Simulation summary

| crystal | case | functional | remark | interatomic Si-F distance in the activated complex (bond made by the reaction) [angstrom] | interatomic F-H distance in the activated complex (bond made by the reaction) [angstrom] | interatomic O-H distance in the activated complex (bond made by the reaction) [angstrom] | F-H distance at the transition state, a bond that the reaction breaks, shorter of two [angstrom] | F–H distance at the saddle point, longer of two bonds broken by the reaction [angstrom] | r(Si-O) at the TS, bond broken [angstrom] |
|---|---|---|---|---|---|---|---|---|---|
| OH/H-terminated Si(100)-(2×1), one OH and one H per dimer, with the OH groups all on one side of the row | etch step (*Si)2(*SiH)Si(OH) + HF(g) + HF(g) → (*Si)2(*SiH)SiF + HF(g) + H2O(g) (HF replacing OH, with a second HF as the proton's relay), 1.18 nm² supercell | r2SCAN+rVV10 | the saddle covers only a later part of the step | 1.73 | 0.94 | 0.97 | 1.62 | 1.80 | 2.04 |